First-principles data

r²SCAN predicts that tetragonal Sr2CaRh4Sb3 in P-4m2, #115 has a V_zz(Sr) of 2.57 ×10²¹ V/m², an EFG asymmetry parameter η at the Sr site of 0.73, a Sr quadrupolar coupling constant C_Q (absolute value) of 19.0 MHz, a frequency of the uppermost Sr NQR line of 3.02 MHz, a V_zz(Ca) of 3.07 ×10²¹ V/m² and an EFG asymmetry parameter η at the Ca site of 0.00. r2SCAN+U gives Ca2Cu(PO4)2 in C2/m a V_zz(Ca) of -3.28 ×10²¹ V/m², an EFG asymmetry parameter η at the Ca site of 0.52, a Ca quadrupolar coupling constant C_Q (absolute value) of 3.24 MHz, a frequency of the uppermost Ca NQR line of 0.675 MHz, a V_zz(Cu) of -8.73 ×10²¹ V/m² and an EFG asymmetry parameter η at the Cu site of 0.16. r²SCAN predicts that LaRhPd2Al4 in R-3m has a V_zz(La) of 4.94 ×10²¹ V/m², an EFG asymmetry parameter η at the La site of 0.00, a La quadrupolar coupling constant C_Q (absolute value) of 24.6 MHz, a frequency of the uppermost La NQR line of 5.27 MHz, a V_zz(Rh) of 0.97 ×10²¹ V/m² and an EFG asymmetry parameter η at the Rh site of 0.00. r2SCAN+U predicts that tetragonal K4CuNi3F12 in I4/mmm, #139 has a V_zz(K) of -0.29 ×10²¹ V/m², an EFG asymmetry parameter η at the K site of 0.63, a K quadrupolar coupling constant C_Q (absolute value) of 0.424 MHz, a frequency of the uppermost K NQR line of 0.225 MHz, a V_zz(Cu) of -30.0 ×10²¹ V/m² and an EFG asymmetry parameter η at the Cu site of 0.00. r²SCAN predicts that tetragonal SrCrRuP2 in I-4m2, #119 has a V_zz(Sr) of -3.56 ×10²¹ V/m², an EFG asymmetry parameter η at the Sr site of 0.00, a Sr quadrupolar coupling constant C_Q (absolute value) of 26.2 MHz, a frequency of the uppermost Sr NQR line of 4.37 MHz, a V_zz(Cr) of 3.36 ×10²¹ V/m² and an EFG asymmetry parameter η at the Cr site of 0.00. r²SCAN gives CaBiO2Br in P21/m a V_zz(Ca) of 2.74 ×10²¹ V/m², an EFG asymmetry parameter η at the Ca site of 0.94, a Ca quadrupolar coupling constant C_Q (absolute value) of 2.71 MHz, a frequency of the uppermost Ca NQR line of 0.525 MHz, a V_zz(Bi) of -53.1 ×10²¹ V/m² and an EFG asymmetry parameter η at the Bi site of 0.41. r2SCAN+rVV10 gives CaC in C2/m a V_zz(Ca) of -2.61 ×10²¹ V/m², an EFG asymmetry parameter η at the Ca site of 0.68, a Ca quadrupolar coupling constant C_Q (absolute value) of 2.57 MHz, a frequency of the uppermost Ca NQR line of 0.524 MHz, a V_zz(C) of -6.21 ×10²¹ V/m² and an EFG asymmetry parameter η at the C site of 0.04. r2SCAN+U gives monoclinic K2CuUCl8 in P2/m, #10 a V_zz(K) of 1.13 ×10²¹ V/m², an EFG asymmetry parameter η at the K site of 0.09, a K quadrupolar coupling constant C_Q (absolute value) of 1.65 MHz, a frequency of the uppermost K NQR line of 0.824 MHz, a V_zz(Cu) of -4.93 ×10²¹ V/m² and an EFG asymmetry parameter η at the Cu site of 0.03. r2SCAN+U predicts that rhombohedral CuSiO3·H2O in R-3, #148 has a V_zz(Cu) of -16.4 ×10²¹ V/m², an EFG asymmetry parameter η at the Cu site of 0.33, a Cu quadrupolar coupling constant C_Q (absolute value) of 87.1 MHz, a frequency of the uppermost Cu NQR line of 44.3 MHz, a V_zz(Si) of 2.00 ×10²¹ V/m² and an EFG asymmetry parameter η at the Si site of 0.99. r2SCAN+rVV10 predicts that rhombohedral InAlAs2 in R3m, #160 has a V_zz(In) of 0.66 ×10²¹ V/m², an EFG asymmetry parameter η at the In site of 0.00, an In quadrupolar coupling constant C_Q (absolute value) of 12.3 MHz, a frequency of the uppermost In NQR line of 2.05 MHz, a V_zz(Al) of -0.27 ×10²¹ V/m² and an EFG asymmetry parameter η at the Al site of 0.00. r²SCAN predicts that tetragonal Y3TaPt12 in P4/mmm, #123 has a V_zz(Ta) of -6.03 ×10²¹ V/m², an EFG asymmetry parameter η at the Ta site of 0.00, a Ta quadrupolar coupling constant C_Q (absolute value) of 462 MHz and a frequency of the uppermost Ta NQR line of 99.0 MHz. r²SCAN predicts that orthorhombic MgAu3Sn in Pmmn, #59 has a V_zz(Mg) of 0.22 ×10²¹ V/m², an EFG asymmetry parameter η at the Mg site of 0.49, a Mg quadrupolar coupling constant C_Q (absolute value) of 1.05 MHz, a frequency of the uppermost Mg NQR line of 0.301 MHz, a V_zz(Sn) of -6.82 ×10²¹ V/m² and an EFG asymmetry parameter η at the Sn site of 0.26.